First-principles data

Within ωB97M-V//r2SCAN+rVV10, NO adsorbed on Ge(100)-(2×1) with one OH and one H per dimer, all OH on the same side of the row (coverage 0.78 per nm², reacted: its N on 2 Ge, inserted into a surface bond, and in the surface 1 Ge-Ge bond opened) (remark: not checked against measurements; other products may be lower) is found to have a reactive adsorption energy from the gas (negative if exothermic) of -0.65 eV. Within rev-vdW-DF2//r2SCAN+rVV10, GeH₄ adsorbed on the clean m-HfO₂(001) surface (coverage 0.95 per nm², reacted: split into GeH3 (on O) and H (on Hf), 1 Ge-H bond opened) (remark: not checked against measurements; the surface is metastable, as it has a lower form; other products may be lower) is found to have a reactive adsorption energy from the gas (negative if exothermic) of -0.76 eV. Within HSE06-D3//r2SCAN+rVV10, hexafluoroacetylacetone (enol) adsorbed on fluorinated bixbyite In2O3(111), with 3.4 bridging F per nm² (coverage 0.56 per nm², reacted: split into C5HO2F6 (on In) and H (on O), 1 O-H bond opened) (remark: not checked against measurements; other products may be lower) is found to have a reactive adsorption energy from the gas (negative if exothermic) of -1.72 eV. atomic N adsorbed on β-Si3N4(0001) with 6.0 Cl and 6.0 NH per nm² (coverage 0.67 per nm², reacted: NCl (with Cl from the surface, on Si)) was studied in r2SCAN+rVV10 (remark: not checked against measurements; other products may be lower), where its reactive adsorption energy from the gas (negative if exothermic) equals -1.64 eV.